Q: What does r²SCAN give for cubic perovskite TiCaO3?
A: The shear modulus G is 117 GPa and the modulus of elasticity in tension is 291 GPa.
Experiment gives TiCaO3 (perovskite, Pnma) a shear modulus of 104 GPa.

Q: What does r²SCAN give for LiNiZn3 (space group Cmcm)?
A: The magnetic moment is 0.0 μB/atom.

Q: What does r2SCAN's bands fitted to HSE06's (with spin-orbit coupling) give for alpha-TaBiO4?
A: The band-gap energy of the bands employed, from HSE06 with spin-orbit coupling (SOC) is 4.25 eV.

Task: estimate the phonons alone in r2SCAN, at 300 K result for Y4As3 (space group R-3m).
Answer: electron mean free path λ at 300 K (r2SCAN, with any SOC correction) 10.3 nm and resistivity due to electron-phonon scattering at 300 K 49.29 μΩ-cm